{"formula": "Tl3Ac2Br15", "sg": "R32", "xc": "r2SCAN+rVV10", "total magnetic moment per atom [μB per atom]": 0.00}
{"formula": "BiAcTe", "sg": "I4/mmm", "xc": "DFT-PBE", "total magnetic moment per atom [μB per atom]": 0.00}
{"formula": "B2 TiRe", "xc": "DFT-PBE", "total magnetic moment per atom [μB per atom]": 0.00}
{"formula": "CsNaSiO3", "sg": "R3m", "xc": "DFT-r2SCAN", "total magnetic moment per atom [μB per atom]": 0.00}
{"formula": "CsLaO2", "sg": "P63/mmc", "xc": "r2SCAN+rVV10", "total magnetic moment per atom [μB per atom]": 0.00}
{"formula": "Mg2Ni3O5", "sg": "R-3m", "xc": "DFT-r2SCAN", "total magnetic moment per atom [μB per atom]": 0.20}
{"formula": "Sr2Cu3O4Cl2", "sg": "I4/mmm", "xc": "DFT-PBE", "total magnetic moment per atom [μB per atom]": 0.00}
{"formula": "K3LaBi2", "sg": "Ibam", "xc": "DFT-r2SCAN", "total magnetic moment per atom [μB per atom]": 0.00}
{"formula": "FrAgAt2", "sg": "I-4m2", "xc": "r2SCAN+rVV10", "total magnetic moment per atom [μB per atom]": 0.00}
{"formula": "Ho3Cu4Ge4", "sg": "Immm", "xc": "DFT-r2SCAN", "remark": "4f moments left out", "total magnetic moment per atom [μB per atom]": 0.00}
{"formula": "Sr2MnCuSi2", "sg": "P4/nmm", "xc": "DFT-r2SCAN", "total magnetic moment per atom [μB per atom]": 0.00}
{"formula": "RbNaB2O4", "sg": "P21/m", "xc": "r2SCAN+rVV10", "total magnetic moment per atom [μB per atom]": 0.00}
{"formula": "BeMnCl4", "sg": "Cmcm", "xc": "r2SCAN+rVV10", "total magnetic moment per atom [μB per atom]": 0.00}
{"formula": "TaRu3", "sg": "P63/mmc", "xc": "DFT-PBE", "total magnetic moment per atom [μB per atom]": 0.00}
{"formula": "MoF3", "sg": "R-3c", "xc": "DFT-r2SCAN", "total magnetic moment per atom [μB per atom]": 0.00}
{"formula": "TlFeS2", "sg": "C2/m", "xc": "r2SCAN+rVV10", "total magnetic moment per atom [μB per atom]": 0.00}